Simulation summary

α-niobium(IV) oxide | Boltzmann equation in r²SCAN | coherence fraction κC/(κP + κC) at 300 K from r2SCAN BTE calculations 18.31 % | mean fractional phonon linewidth ⟨Γ/ω⟩ at T = 300 K from r²SCAN 2.4 %
PbSb2 (space group P4/nmm) | r²SCAN+rVV10, for the best-conducting or the mean polarisation | lowest plasmon energy (best-conducting or mean polarization) 5.17 eV